Simulation summary

[optB88-vdW//r²SCAN+rVV10] bare Ru(0001) surface, (cyclopentadienyl)trimethoxohafnium adsorbed on a full inhibitor layer of acetic acid (bound by AcOH → C2H3O2* + ½ H2; 7.6 per nm²), less one molecule per cell,, 1.57 nm² cell (remark: not checked against measurements): adsorption energy of the intact molecule, negative when bound = -0.96 eV
[optB88-vdW//r²SCAN+rVV10] methylated amorphous SiO2 (a model of SiOCH), with 2.8 Si-CH3 and 1.4 OH per nm², (1,3-cyclohexadiene)(p-cymene)ruthenium adsorbed on a full inhibitor layer of (dimethylamino)trimethylsilane (bound by SiMe3(NMe2) + H* → SiC3H9* + C2H7N; 0.7 per nm²), 1.45 nm² cell (remark: not checked against measurements; one patch of a glass that a learned potential made; the slab may have a lower form): adsorption energy of the intact molecule, negative when bound = -1.12 eV